Simulation summary

With LDA, we obtain for AlGaSeTe2 in a single α-In2Se3-type layer with bottom-up stacking Te, Al, Se, Ga, Te (polar form = fourfold metal below, reversed form = fourfold metal above, evaluated at the polar form's lattice) (remark: not checked against measurements; the polar form is unstable) a V(top vacuum) − V(bottom vacuum) of 1.373 V.
Calculations on monolayer Ga2SeTe2 in the α-In2Se3 structure with atomic sequence Se–Ga–Te–Ga–Te from bottom to top (polar form = fourfold metal below, reversed form = fourfold metal above, evaluated at the polar form's lattice) with PBEsol (remark: not checked against measurements) yield a V(top vacuum) − V(bottom vacuum) of 1.221 V.
Calculations on ML PtSe2 atop polar ML CuBiP2Se6 (commensurate √3×√3/1×1 stack, 30° relative rotation, matching strain applied to the polar layer, its dipole moment directed towards PtSe2, which faces its copper side) with optB86b-vdW (remark: not checked against measurements) yield a V(top vacuum) − V(bottom vacuum) of 0.102 V.
With optB86b-vdW, we obtain for monolayer H-MoTe2 on a polar α-In2Se3-type Ga2Te3 monolayer (2×2 on √3×√3 cells, rotated by 30°, the polar layer strained to fit, the polar layer's dipole towards H-MoTe2, which lies on its fourfold side) (remark: not checked against measurements; rough, as the gap is nearly or fully closed) a V(top vacuum) − V(bottom vacuum) of 0.708 V.
Calculations on ML PtSe2 atop polar ML CuGaP2Se6 (√3×√3/1×1 supercell, twist angle 30°, polar layer strained to match, its polarization pointing away from PtSe2, which is on its Cu-free side) with rev-vdW-DF2 (remark: not checked against measurements) yield a V(top vacuum) − V(bottom vacuum) of -0.448 V.
Calculations on ML HfSe2 atop polar ML CuBiP2Se6 (commensurate √3×√3/1×1 stack, 30° relative rotation, matching strain applied to the polar layer, its dipole moment directed towards HfSe2, which faces its copper side) with HSE06-D3(BJ) on r2SCAN+rVV10 geometries (remark: not checked against measurements) yield a V(top vacuum) − V(bottom vacuum) of 0.237 V.